Computed values

TiVO4 (Cmmm), (010) surface, 6.4 Å film | PET-OMat-S (machine-learned potential) | surface energy: 0.36 J/m2
zinc hafnium tin oxide (Zn2HfSnO6) (R3, no. 146), Cd_Zn (site 1 of 2), 1 in 8 | r2SCAN meta-GGA | computed widest gap near the Fermi level: 3.006 eV | computed gap between filled and empty levels: 3.006 eV